Calculated properties

Compound & Symmetry & System & Functional & Result \\
\hline
Ir$_{6}$GaSn$_{2}$B$_{3}$ & P$\bar{6}$2m, #189 & - & r2SCAN meta-GGA & theoretical energy gap 0.0 eV \\
Th$_{7}$Co$_{4}$Ge$_{2}$Si$_{7}$ & Pm, #6 & compare: mixture & DFT (PBEsol) & volume calculated with the PBEsol functional 19.94 Å³/atom; formation energy calculated with the PBEsol functional -0.782 eV/atom; maximum local magnetic moment (PBEsol) 0.00 μB \\